At the r²SCAN level, Li3Ir3In2 (Pn-3m, #224) (spin-unpolarized) shows a theoretical E_gap of 0.00 eV.
According to r²SCANh, CuMg2AlSe4 (I-4, #82) has a theoretical direct band gap of 2.69 eV, a density ρ of 3.97 g/cc and a signed distance to the hull of all other phases (positive above) of 14 meV per atom.
At the GGA-PBE level, Ti4N5 (C2/m, #12) shows an E_form of -1.49 eV atom⁻¹.
At the r²SCAN level, V2BeB2 (Immm, #71) shows a density ρ of 5.06 g/cc, a signed distance to the hull of all other phases (positive above) of 36 meV per atom, a cohesion energy of 5.81 eV atom⁻¹ and a N(EF) of 0.15 per eV per atom.
At the r²SCAN level, LuFe3B2 (P6/mmm, #191) (spin-unpolarized) shows a volume per atom of 10.5 Å3/atom.
According to r²SCAN, AgYTe2 (R-3m, #166) has a volume per atom of 29.3 Å3/atom.
At the r²SCAN+rVV10 level, pyrochlore PbRuO3 (spin-unpolarized) shows a density ρ of 8.95 g/cc, a cohesion energy of 4.85 eV atom⁻¹ and a N(EF) of 0.764 per eV per atom.
At the GGA-PBE level, TiTaAl6 (P4/mmm, #123) shows a volume per atom of 15.9 Å3/atom.